Calculated properties

r²SCAN gives rhombohedral Zr2RuZn3 in R-3m, no. 166 an a of 5.126 Å and a c lattice constant of 12.87 Å.

PBEsol predicts that a film with its surfaces parallel to the (10-11) planes of CoPt4 (film thickness ~7 Å, {733}-oriented with respect to the parent cubic axes) has an a of 2.723 Å, a unit-cell edge length b of 22.32 Å, an average nearest-neighbor distance ⟨dNN⟩ of 2.579 Å and a thickness between the outermost atoms of 6.558 Å.

HSE06 predicts that a neutral Pd vacancy (4-fold site) in La2Pd3AgP4 in P-4m2 (40-atom cell) has a DOS within ~0.4 eV of EF of 0.250 states/eV per atom.

r2SCAN+SOC gives a (110)-oriented surface of tetragonal BaCa4Zn in P4/mmm, no. 123 (d_slab = 8.1 Å) (remark: doubtful: it includes the strain energy of another functional's geometry) a γ_surf of 0.45 J m⁻².

r²SCAN gives monoclinic YZr5N6 in C2/m, no. 12 a calculated band gap Eg of 0.00 eV.

r²SCAN gives a neutral tantalum vacancy (V_Ta) in rhombohedral Ti2NbTa2C5 in R-3m, no. 166 (40-atom cell, μi = μi(pure element)) a defect formation energy of 5.67 eV.

PET-OMat-S (machine-learned potential) gives a neutral sulfur-on-selenium antisite (S_Se) (site 2 of 3) in monoclinic Ge4SSe3 in P2_1/m, no. 11 (32-atom cell, μi = μi(pure element)) (remark: doubtful: it includes the strain energy of another functional's geometry) a defect formation energy of -0.10 eV.

LDA gives HfTiSe3Te in P3m1 (remark: doubtful) a DOS within ~0.4 eV of EF of 0.420 states/eV per atom.